Ni3Al4 [Ia-3d] | r2SCAN+rVV10//rev-vdW-DF2 | heat of formation -0.64 eV atom⁻¹
zirconium(IV) nitride (Zr3N4) [Pnma] | optB88-vdW//rev-vdW-DF2 (remark: not checked against measurements) | heat of formation -1.77 eV atom⁻¹